Calculated properties

HSE06 ΔSCF on r2SCAN+rVV10 geometries predicts that an I atom (bonded to Al of the surface) of reacted HfI4 (split into HfI3 (on Al and O) and I (on Al)) on bare, unpassivated (0001) surface of the α polymorph of Al2O3 (coverage 0.73 per nm²) (remark: not checked against measurements; other products may be lower) has a ΔE_B(I 3d5/2) relative to Hf-bonded I in HfI4 gas of -2.71 eV. rev-vdW-DF2 predicts that solid Ru(C9H12)(C6H10)(CO) (C9H12 has SMILES C1=CC2CC=CC(C1)C2, C6H10 has SMILES C=C(C)C(=C)C) (molecular crystal, space group P-1, 2 formula units per primitive cell) (remark: this method missed its lab check on differences between like compounds; this functional's sublimation energies depend on the pseudopotentials) has a vibrationless sublimation energy Δ_subE at 0 K of 111.6 kJ/mol, a heat of sublimation at 298 K (approximated as static energy − 2RT) of 106.6 kJ/mol, a cohesive energy of the crystal relative to unrelaxed molecules of 113.6 kJ/mol and a ΔE_relax (isolated molecule, crystal geometry → optimized geometry) of -1.9 kJ/mol.